Q: What does HSE give for TiReS₄ (No. 164) (under an applied pressure of 4 GPa)?
A: The magnetic moment is 0.13 Bohr magnetons per atom.

Q: What does LDA give for TaNb₂Co₈Al (No. 160)?
A: The magnetic moment is 0.00 Bohr magnetons per atom.

Q: What does LDA give for VMo₂O₈ (No. 164)?
A: The magnetic moment is 0.09 Bohr magnetons per atom.

Task: estimate the LDA result for CaCoNiSn₂ (No. 119).
Answer: magnetic moment 0.12 Bohr magnetons per atom